With SevenNet-l3i5 (machine-learned potential), we obtain for Tl2OsCl3Br3 (space group Fmm2, no. 42) (+3.6% equibiaxial strain in (001), other strain components zero) a strain energy Es of 5.811 meV/atom and a mean in-plane stress σ∥ (positive = tensile) of 0.746 GPa.

Calculations on CdZn2O3 (space group Cmc21) (+1% biaxial strain in the (001) plane) with DFT-PBE yield a strain energy Es of 1.251 meV/atom and a mean in-plane stress σ∥ (positive = tensile) of 1.637 GPa.

With rigid-ion Morse (force field), we obtain for MgZnO2 (space group P4/mmm, no. 123) (-1.5% axial strain in the [110] direction) a strain energy Es of 1.721 meV/atom and a uniaxial stress (+ tensile, − compressive) of -4.081 GPa.

Calculations on SnGeO4 (space group Cmmm, no. 65) (+1.5% axial strain in the [100] direction) with DFT-PBE yield a strain energy Es of 2.170 meV/atom and a uniaxial stress (+ tensile, − compressive) of 4.471 GPa.

With PET-OMat-S (machine-learned potential), we obtain for InGaAlN3 (space group Imm2) (+3.6% biaxial strain in the (001) plane, other dimensions held) a strain energy Es of 32.68 meV/atom and a mean in-plane stress σ∥ (positive = tensile) of 10.66 GPa.

Calculations on TaSiC2 (space group P3m1, no. 156) (-4.5% uniaxial deformation along [11-20], cell otherwise fixed) with DFT (LDA) (remark: doubtful) yield a strain energy Es of 31.84 meV/atom.

With PET-OMAD-S (machine-learned potential), we obtain for Zn2SnO4 (space group Pbam, no. 55) (+1% equibiaxial strain in (001), other strain components zero) a strain energy Es of 2.423 meV/atom and a mean in-plane stress σ∥ (positive = tensile) of 3.282 GPa.

Calculations on trigonal BaSi2 (strained +3% in shear between [11-20] and [0001]) with MACE-MPA-0 (machine-learned potential) yield a strain energy Es of 3.189 meV/atom and a stress in shear of 1.329 GPa.

With DFT-PBEsol, we obtain for α-LiAlO2 (space group R-3m) (-0.5% biaxial strain in the (0001) plane) a strain energy Es of 0.765 meV/atom and a mean in-plane stress σ∥ (positive = tensile) of -2.529 GPa.

With PET-OMat-S (machine-learned potential), we obtain for Si5Ge3 (space group P-43m, no. 215) (-2% (110) biaxial strain) a strain energy Es of 9.460 meV/atom and a mean in-plane stress σ∥ (positive = tensile) of -3.610 GPa.

With DFT (r2SCAN), we obtain for ZnSnN2 (space group R3m, no. 160) (-1% (0001) biaxial strain) a strain energy Es of 3.026 meV/atom and a mean in-plane stress σ∥ (positive = tensile) of -3.421 GPa.

With MACE-MPA-0 (machine-learned potential), we obtain for InGaAl2O6 (space group Cm, no. 8) (-3% axial strain in the [100] direction) a strain energy Es of 4.714 meV/atom and a uniaxial stress (+ tensile, − compressive) of -4.357 GPa.

With DFT (LDA), we obtain for Zn2SSe (space group P-4m2, no. 115) (+2% equibiaxial strain in (001), other strain components zero) a strain energy Es of 7.254 meV/atom and a mean in-plane stress σ∥ (positive = tensile) of 3.181 GPa.

With PET-OMat-S (machine-learned potential), we obtain for CrTiNbN3 (space group P3m1, no. 156) (-1% (11-20) biaxial strain) a strain energy Es of 2.721 meV/atom and a mean in-plane stress σ∥ (positive = tensile) of -4.577 GPa.

With PBE+D3(BJ), we obtain for 2H-SnS2 (+1% uniaxial deformation along [1-100], cell otherwise fixed) a strain energy Es of 0.800 meV/atom and a uniaxial stress (+ tensile, − compressive) of 1.225 GPa.

Calculations on Li6SbBi (space group R-3m, no. 166) (-0.5% (0001) biaxial strain) with PET-OMAD-S+D3(BJ) (machine-learned potential) yield a strain energy Es of 0.269 meV/atom and a mean in-plane stress σ∥ (positive = tensile) of -0.539 GPa.